DFT results

amorphous In-Ga oxide (In:Ga = 3:1), In atom (bonded to 6 O; to 5 O without the defect; 2.49 Å from the defect) at two interstitial H from a split H2 (charge 0; as one H on metal and a hydroxyl; the metals nearest to either H are In at 1.9 Å, In at 2.4 Å, Ga at 2.4 Å, In at 2.5 Å and In at 2.9 Å)
functional: LAK on r2SCAN geometries
remark: such values missed their lab check, which had only other elements; a learned potential made the glass
quadrupole coupling C_Q of ¹¹⁵In: -150 MHz

bare Mo(110), Cl atom (bonded to 3 Mo of the surface) of the adsorbed product of the step TaCl5 → TaCl4* + Cl*, coverage 0.89 per nm²
functional: PBEsol ΔSCF on r2SCAN+rVV10 geometries
remark: not checked against measurements; the product may have lower forms
core-level Cl 2p3/2 binding-energy shift (relative to Cl bonded to Ta in gaseous TaCl5, a mean over 5 such atoms, after adding the adsorbate-free surface's work function): -1.85 eV